Q: What does r2SCAN+SOC give for a neutral Ag interstitial in Ag2CuSnSe4 in I-4 (32-atom cell, from the pure elements) (remark: doubtful: it includes the strain energy of another functional's geometry)?
A: The energy of formation is 0.20 eV.

Task: estimate the HSE result for the neutral Sn_Ti defect (next to 4 S and 2 Se) in a sheet of TiSnS3Se (periodic cell with 36 atoms).
Answer: calculated largest spacing between adjacent energy levels near the Fermi level 1.155 eV and calculated electronic gap between occupied and empty levels 1.155 eV

Task: estimate the DFT-LDA result for CaMg2Hg3O6 in C2/m, no. 12.
Answer: average volume per atom 14.1 Å³ per atom

Q: What does HSE give for a thin (110)-oriented layer of ScAu (ca. 14 Å thick, outermost scandium exchanged for lithium)?
A: The calculated band-gap energy is 0.00 eV.

Task: estimate the r²SCAN result for Pb2STe (11-20) in R3m, no. 160 (12.8 Å thin film).
Answer: calculated band-gap energy 1.40 eV

Task: estimate the GGA-PBEsol result for a neutral Al-on-Ir antisite (site 3 of 3) in La2Ir4AlSn3 in P-4m2 (30-atom cell, from the pure elements).
Answer: energy of formation 0.58 eV

Task: estimate the vdW-DF-C09 result for BaAg2Bi2 in Cmme.
Answer: density of electronic states g(E) within roughly 0.4 eV on either side of the Fermi level 0.306 states/eV per atom

Q: What does r2SCAN+SOC give for the neutral V_Ga defect in Ca2Cu3Ga in P63/mmc, no. 194 (36-atom simulation cell, with respect to the elemental phases)?
A: The energy of formation is 2.24 eV.

Task: estimate the r²SCAN result for the Pd_Ru defect in Ru2B3 in P63/mmc, no. 194 (25% Pd doping).
Answer: lattice parameter a 2.943 angstrom, c-axis lattice parameter 12.78 angstrom, doped-site bond distance d_avg, averaged over the 7 nearest neighbours 2.255 angstrom and volume change per atom 2.462 %

Q: What does MACE-MPA-0+D3(BJ) (machine-learned potential) give for the neutral Ge_Li defect in LiZrCoGe in F-43m, no. 216 (32-atom simulation cell, with respect to the elemental phases)?
A: The energy of formation is 2.61 eV.

Q: What does HSEsol give for the As_O defect (site 2 of 3) in Ca3MgO4 in Pmmm, no. 47 (substitution level 1/16)?
A: The calculated largest spacing between adjacent energy levels near the Fermi level is 2.140 eV, the calculated electronic gap between occupied and empty levels is 1.140 eV, the net spin magnetisation per cell is 1 μ_B and the highest spin magnetic moment among all atomic sites is 0.476 μ_B.

Q: What does GGA-PBEsol give for Sc2Te3 in R-3, no. 148?
A: The formation energy is -1.23 eV atom⁻¹.

Task: estimate the r2SCAN+SOC result for Sc4Ru3Ga in R-3m.
Answer: density of electronic states g(E) within roughly 0.2 eV on either side of the Fermi level 0.479 states/eV per atom

Task: estimate the r²SCAN result for the Zn_Mg defect in MgLaYAg in P4mm, no. 99 (substitution level 1/8).
Answer: lattice parameter a 3.774 angstrom, c-axis lattice parameter 7.609 angstrom, doped-site bond distance d_avg, averaged over the 14 nearest neighbours 3.491 angstrom and volume change per atom -1.160 %

Task: estimate the r2SCAN+rVV10 result for the Rh_Cu defect in chalcopyrite CuGaSe2 in I-42d, no. 122 (substitution level 1/8).
Answer: net spin magnetisation per cell 2 μ_B and highest spin magnetic moment among all atomic sites 1.158 μ_B

Task: estimate the r²SCAN result for the neutral Sc_In defect in ScCd3InO6 in R3m, no. 160 (periodic cell with 44 atoms).
Answer: avg. 1NN radial relaxation around the defect (+ outward, − inward) -0.044 angstrom and largest host-atom relaxation distance 0.045 angstrom

Task: estimate the GGA-PBEsol result for Co4Cu (100) in I4/m, no. 87 (8.2 Å thin film).
Answer: net spin moment 1.37 μB/atom

Task: estimate the HSE result for BeH2 (110) in I-42d, no. 122 (8.3 Å thin film).
Answer: calculated min. direct gap 5.700 eV

Task: estimate the GGA-PBEsol result for the (001) surface of V2Au in C2/m (11.8 Å film).
Answer: surface formation energy 1.81 J/m2

Task: estimate the HSE result for Ni4Co2AuIn3 in Pm, no. 6 (remark: doubtful).
Answer: excess enthalpy over a mechanical mixture of P2/m Ni4Au3In3 and P2/m Ni4Co3In3 -23.30 meV/atom

Task: estimate the N12 result for CaCu4Zn2 in I4/mmm.
Answer: average volume per atom 14.7 Å³ per atom

Task: estimate the GGA-PBEsol result for Ca2HfZr3Ir4 in C222, no. 21.
Answer: density of electronic states g(E) within roughly 0.4 eV on either side of the Fermi level 0.637 states/eV per atom and excess enthalpy over a mechanical mixture of I4/mmm CaHf2Ir2 and I4/mmm CaZr2Ir2 0.669 meV/atom

Task: estimate the r²SCAN result for the neutral V_Sr defect in Sr2HgGe in Fm-3m, no. 225 (periodic cell with 32 atoms).
Answer: avg. 1NN radial relaxation around the defect (+ outward, − inward) -0.636 angstrom and largest host-atom relaxation distance 1.176 angstrom

Q: What does r²SCAN give for Sn2SiGe3 in P1, no. 1?
A: The lattice parameter a is 4.194 angstrom, the lattice parameter b is 7.279 angstrom and the c-axis lattice parameter is 11.07 angstrom.

Q: What does r2SCAN+D3(BJ) give for a vanadium substitutional on Ge in GeS2 in P42/nmc, no. 137 (substitution level 1/8)?
A: The ΔE_sub is -1.20 eV.

Q: What does BLYP give for Hf2RuRh (110) in P4/mmm, no. 123 (6.8 Å thin film)?
A: The WF is 3.57 eV.

Q: What does r2SCAN+SOC give for the Al_Zn defect in YRuZn2 in I4/mmm, no. 139 (substitution level 1/16)?
A: The density of electronic states g(E) within roughly 0.4 eV on either side of the Fermi level is 0.374 states/eV per atom.

Task: estimate the MACE-MPA-0 (machine-learned potential) result for Sc3SbSe2 in C2/c (remark: without LO-TO splitting).
Answer: top zone-centre optical mode 215 cm⁻¹

Task: estimate the optB86b-vdW result for MgPb2Se3 (10-10) in P-3m1, no. 164 (10.8 Å thin film).
Answer: VBM depth below vacuum 4.62 eV

Q: What does GGA-PBEsol give for Au3In in Pmmn, no. 59?
A: The density of electronic states g(E) within roughly 0.2 eV on either side of the Fermi level is 0.309 states/eV per atom.

Q: What does GGA-PBEsol give for BaCa5As6 in Amm2, no. 38?
A: The formation energy is -1.05 eV atom⁻¹.

Task: estimate the r²SCAN result for the Bi_Te defect (next to 1 Cd, 1 Pb and 4 Sn) in Pb2CdSnTe4 in P4mm, no. 99 (substitution level 1/16).
Answer: density of electronic states g(E) within roughly 0.4 eV on either side of the Fermi level 0.190 states/eV per atom